Simulation summary

## Mg3HgS4 (space group Cmmm), +3.6% shear strain between [100] and [010]
DFT-PBEsol results
calculated bandgap energy: 0.16 eV